Compound; Symmetry; Functional; Theoretical band gap Eg [eV]
Cl4MnNa2; Pbam; HSE06 hybrid DFT; 4.9